DFT results

Mo(110) with one threefold-site O atom per two top-layer Mo atoms (2×1 periodicity), surface Mo atom (bonded to 2 O and 10 Mo, and to C of the adsorbate; 1.1 Å below the adsorbate-free surface's top heavy atom) beside intact adsorbed HfCp2Me2, at a coverage of 0.89/nm²; r²SCAN+rVV10 (remark: at best metastable, as a reacted form is lower); smallest bonded Mo–O distance 2.05 Å; maximum bond distance r_max(Mo–O) 2.09 Å; lower end of the Mo–Mo bond-length range 2.58 Å; d_max(Mo–Mo) 3.18 Å; bond length between surface Mo and adsorbate C 2.57 Å
monoclinic HfO2(-111) hydroxylated to 2.3 bridged and 2.3 terminal OH groups/nm², Mo atom (bonded to 2 O and 2 Cl, and to 2 O of the surface) of intact adsorbed MoO2Cl2, at a coverage of 0.76/nm²; r²SCAN+rVV10; smallest bonded Mo–O distance 1.67 Å; maximum bond distance r_max(Mo–O) 1.75 Å; smallest bonded Mo–Cl distance 2.30 Å; maximum bond distance r_max(Mo–Cl) 2.53 Å; min. Mo-O bond length (to surface) 2.06 Å; maximum bond length r_max(Mo–O_surf) 2.28 Å